- La3Tl2Zn (space group P-3m1): LDA (remark: doubtful: it includes the strain energy of another functional's geometry) excess enthalpy over a mechanical mixture of Pm-3m LaTl and Pm-3m LaZn 28.25 meV per atom